* tetragonal ZrTaC$_{2}$ (P4/mmm), (110) surface, 4.6 Å thin film: DFT-LDA density of states within about 0.2 eV of the Fermi level 0.311 states/eV per atom
* orthorhombic FeCoNi (Imm2), (010) surface, 3.5 Å thin film: DFT-LDA density of states within about 0.2 eV of the Fermi level 1.617 states/eV per atom, spin polarisation near the Fermi level -59.26 %, largest spin moment on one atom 2.577 μB
* tetragonal WSi$_{2}$ (I4/mmm), (001) surface, 7.8 Å thin film: revPBE density of states within about 0.2 eV of the Fermi level 0.586 states/eV per atom
* trigonal NbRu$_{3}$Al$_{2}$ (P$\bar{3}$m1), (10$\bar{1}$0) surface, 3.8 Å thin film: DFT (PBE) density of states within about 0.2 eV of the Fermi level 1.181 states/eV per atom
* HfZr (P-6m2): r2SCAN meta-GGA density of states within about 0.2 eV of the Fermi level 0.743 states/eV per atom, mean Fermi velocity 3.685 10⁵ m/s
* tetragonal AgCuIn$_{4}$ (I422), (100) surface, 6.8 Å thin film: revPBE density of states within about 0.2 eV of the Fermi level 0.385 states/eV per atom
* HfPtBi (I4mm), (110) surface, 7.2 Å film: DFT (PBE) density of states within about 0.2 eV of the Fermi level 0.727 states/eV per atom
* MnP-type NiGe, (001) surface, 11.5 Å thin film: DFT-LDA density of states within about 0.2 eV of the Fermi level 0.458 states/eV per atom